Computed values

PBEsol ΔSCF on r2SCAN+rVV10 geometries run on amorphous Al2O3 with 7.2 OH per nm², surface Al atom (bonded to 4 O, and to C of the adsorbate; 1.4 Å below the adsorbate-free surface's top heavy atom) beside reacted C2H2 (turned into C2H3O (with OH from the slab, on Al)), coverage 0.90 per nm² (remark: one small patch, and a learned potential made the glass; the surface is metastable, as it has a lower form; its calibration, in a metal, may not carry over; other products may be lower) finished: Al 2p3/2 core-level binding energy (CLBE, from the surface's pre-adsorption vacuum level, aligned to one measured peak) = 78.87 eV
HSE06 ΔSCF on r2SCAN+rVV10 geometries run on α-cristobalite SiO₂(101) slab with single (Q3) silanols at a coverage of 4.9 nm⁻², Al atom (bonded to 4 C) of intact adsorbed Al2Me6, adsorbate coverage of 0.61 per nm² (remark: its lab check passed, but had no case like this; partly dissociated, with a bond stretched by over 18%; its calibration, in a metal, may not carry over) finished: Al 2p3/2 core-level binding energy (CLBE, from the surface's pre-adsorption vacuum level, aligned to one measured peak) = 78.08 eV
r2SCAN ΔSCF on r2SCAN+rVV10 geometries run on clean NiAl(110), surface Al atom (bonded to 6 Ni and 4 Al, and to In of the adsorbate; 0.1 Å below the adsorbate-free surface's top heavy atom; one of 2 alike) beside reacted InMe3 (split into C2H6In (on Al and Ni) and CH3 (on Al and Ni)), adsorbate coverage of 1.08 per nm² (remark: its lab check passed, but had no case like this; its calibration, in a metal, may not carry over; other products may be lower) finished: Fermi-referenced Al 2p3/2 XPS binding energy calibrated to a single measured peak = 72.40 eV
PBEsol ΔSCF on r2SCAN+rVV10 geometries run on clean RuAl(110), surface Al atom (bonded to 6 Ru and 4 Al, and to Cl of the adsorbate; level with the adsorbate-free surface's top heavy atom; one of 2 alike) beside reacted SnCl4 (split into Cl2Sn (on Ru) and 2 × Cl (on Al and Ru)), adsorbate coverage of 1.00 per nm² (remark: its lab check passed, but had no case like this; its calibration, in a metal, may not carry over; other products may be lower) finished: Fermi-referenced Al 2p3/2 XPS binding energy calibrated to a single measured peak = 72.35 eV